r2SCAN gives an O atom (bonded to 1 In and 2 Ga; 3.93 Å from the defect) at interstitial H (charge -1; as a hydroxyl; nearest metals Ga at 2.5 Å, Ga at 2.6 Å, In at 2.8 Å, Ga at 2.8 Å and Ga at 3.6 Å) in amorphous In-Ga-Zn oxide (In:Ga:Zn = 1:4:1) (remark: not checked against measurements; a learned potential made the glass; metals trap two of the electrons, and in HSE06 such forms are almost never as stable as charge +1; without the cell's charged background, about 0.2 eV higher per unit of positive charge; with the core hole its sign may differ) an initial-state O 1s binding-energy shift (relative to its element's mean in the defect-free film) of -0.18 eV and an initial-state O 1s binding-energy shift (relative to the same atom without the defect) of 0.00 eV.